C8H4N2Se2 (P21/c), on the lattice of C8H4N2S2 by r2SCAN+D3(BJ) -> calculated band gap 2.85 eV